{"compound": "Cl6Cs2KRh", "space_group": "No. 225", "method": "HISS+SOC", "electron effective mass [m_e]": 0.90}
{"compound": "Ba6Au2Al", "space_group": "Fmmm", "system": "(100) surface, 5.7 Å film", "method": "r²SCAN+SOC", "remark": "doubtful: it includes the strain energy of another functional's geometry", "surface energy [J/m2]": 0.39}
{"compound": "LiZrCu2Au2", "space_group": "Imm2", "method": "DFT-PBEsol", "volume [Å³/atom]": 16.0}
{"compound": "Ba2CuO6U", "space_group": "No. 87", "system": "hydrogen at the oxygen position (H_{O}) (4-fold site), 1 in 18", "method": "DFT-HSE06", "computed gap between filled and empty levels [eV]": 0.650, "net spin moment of the cell [μB]": 2, "largest spin moment on one atom [μB]": 0.731}
{"compound": "Ti6Ir7Al16", "space_group": "Fm-3m", "system": "neutral Al-on-Ti antisite, 29-atom cell", "method": "MS-B86bl", "density of states within about 0.4 eV of the Fermi level [states/eV per atom]": 0.475}
{"compound": "Hg3SeTe2(100) surface", "space_group": "No. 119", "system": "6.8 Å film", "method": "HSE03", "computed smallest direct gap [eV]": 1.096}
{"compound": "AlCuZr", "space_group": "No. 157", "method": "DFT-HSE06", "density of states within about 0.4 eV of the Fermi level [states/eV per atom]": 0.317}
{"compound": "Ca6PdBi2", "system": "(10-10) film, about 7 Å thick (on the ordered crystal's own axes), with Mg for the outermost Ca", "method": "DFT-HSE06", "computed band gap [eV]": 0.00}
{"compound": "B2Mo2V(101) surface", "space_group": "No. 127", "system": "8.2 Å film", "method": "DFT-r2SCAN", "surface energy [J/m2]": 3.65}
{"compound": "YRu2GeC", "space_group": "Cmcm", "method": "DFT-PBEsol", "density of states within about 0.4 eV of the Fermi level [states/eV per atom]": 0.602, "shear modulus (Hill average) [GPa]": 71.65, "Young's modulus (Hill average) [GPa]": 190.6, "Poisson's ratio (Hill average)": 0.330}
{"compound": "Ag2CoCu2", "space_group": "No. 139", "method": "GAM", "remark": "doubtful: it includes the strain energy of another functional's geometry", "formation energy [eV/atom]": 0.22}
{"compound": "InN2Sc", "space_group": "No. 26", "system": "titanium at the scandium position (Ti_{Sc}), 1 in 8", "method": "DFT-PBEsol", "substitution energy [eV]": 0.84}
{"compound": "CoGe", "space_group": "Pnma", "system": "(100) surface, 13.4 Å film", "method": "BEEF-vdW", "remark": "doubtful: it includes the strain energy of another functional's geometry", "surface energy [J/m2]": 1.99}
{"compound": "IrLaSn3(100) surface", "space_group": "No. 107", "system": "9.5 Å film", "method": "r²SCAN+SOC", "remark": "doubtful", "density of states within about 0.2 eV of the Fermi level [states/eV per atom]": 0.453}
{"compound": "CoGeSc", "space_group": "No. 189", "method": "DFT (LDA)", "remark": "doubtful: it includes the strain energy of another functional's geometry", "formation energy [eV/atom]": -0.74}
{"compound": "CoGeV(010) surface", "space_group": "No. 62", "system": "3.6 Å film", "method": "r²SCAN+rVV10", "density of states within about 0.2 eV of the Fermi level [states/eV per atom]": 1.200}
{"compound": "NbSi8W3", "space_group": "No. 123", "system": "neutral vacancy on the silicon sublattice (V_{Si}) (site 4 of 4), 48-atom cell", "method": "DFT-r2SCAN", "density of states within about 0.4 eV of the Fermi level [states/eV per atom]": 0.282}
{"compound": "CoCuSn2", "space_group": "P-3m1", "method": "DFT-r2SCAN", "density of states within about 0.2 eV of the Fermi level [states/eV per atom]": 0.587, "mean Fermi velocity [10⁵ m/s]": 6.068}
{"compound": "CuTi4Zn", "system": "(110) thin film, about 10 Å thick, with Ni for the outermost Cu", "method": "DFT-PBEsol", "mean distance to the nearest neighbour [Å]": 2.622, "height between the outermost atoms [Å]": 8.143, "distance from a replaced site to the nearest atom of the rest of the film [Å]": 2.451}
{"compound": "HfMg3N6Ti2", "space_group": "No. 12", "system": "neutral vacancy on the magnesium sublattice (V_{Mg}) (site 1 of 2), 48-atom cell, from the pure elements", "method": "DFT-r2SCAN", "formation energy [eV]": 5.65}
{"compound": "Br5Cs2ITi(100) surface", "space_group": "No. 107", "system": "11.5 Å film", "method": "DFT-HSE06", "mean distance to the nearest neighbour [Å]": 2.816, "distance between the film's outermost nuclei [Å]": 11.38, "shortest distance between two atoms [Å]": 2.458}
{"compound": "Br6K2RbSb", "space_group": "No. 146", "system": "oxygen at the bromine position (O_{Br}) (site 2 of 2), 1 in 18", "method": "HISS", "computed widest gap near the Fermi level [eV]": 2.725, "computed gap between filled and empty levels [eV]": 1.203, "net spin moment of the cell [μB]": 1, "largest spin moment on one atom [μB]": 0.193}
{"compound": "AgGaSe4Zn2", "space_group": "No. 6", "system": "phosphorus at the selenium position (P_{Se}) (next to 1 Ga and 3 Zn), 1 in 16", "method": "PET-OMat-S (machine-learned potential)", "substitution energy [eV]": 0.84}
{"compound": "CuAu-ordered copper indium disulfide", "space_group": "No. 115", "system": "arsenic at the sulfur position (As_{S}), 1 in 16", "method": "DFT (LDA)", "remark": "doubtful: it includes the strain energy of another functional's geometry", "substitution energy [eV]": 1.59}
{"compound": "stannite CZSiS", "system": "antimony at the sulfur position (Sb_{S}), 1 in 16", "method": "DFT-r2SCAN", "computed gap between filled and empty levels [eV]": 0.000}
{"compound": "F6MoV(10-10) surface", "space_group": "No. 148", "system": "7.4 Å film", "method": "DFT-r2SCAN", "largest spin moment on one atom [μB]": 1.973}
{"compound": "NaBa3SrTa3O12", "space_group": "R-3m", "method": "DFT-PBEsol", "volume [Å³/atom]": 13.8}
{"compound": "CdNa2S4Sn", "space_group": "No. 82", "system": "lithium at the sodium position (Li_{Na}) (site 2 of 2), 1 in 8", "method": "DFT-HSE06", "computed widest gap near the Fermi level [eV]": 3.083, "computed gap between filled and empty levels [eV]": 3.083}
{"compound": "Br2Cl4Cs2V", "space_group": "No. 139", "system": "strontium at the cesium position (Sr_{Cs}), 1 in 8", "method": "DFT-PBEsol", "density of states within about 0.4 eV of the Fermi level [states/eV per atom]": 0.445, "spin polarisation near the Fermi level [%]": 99.61, "net spin moment of the cell [μB]": 5, "largest spin moment on one atom [μB]": 1.276}
{"compound": "H6HfK2", "space_group": "No. 189", "system": "sodium at the potassium position (Na_{K}), 1 in 12", "method": "r²SCAN+rVV10", "computed widest gap near the Fermi level [eV]": 4.155, "computed gap between filled and empty levels [eV]": 4.155}
{"compound": "orthorhombic CKNS(010) surface", "system": "13.1 Å film", "method": "HSE06@PBE", "computed smallest direct gap [eV]": 5.353}
{"compound": "Sc4Hf3Zr3Co4", "space_group": "P-1", "method": "PET-OMat-S (machine-learned potential)", "formation energy [eV/atom]": -0.24}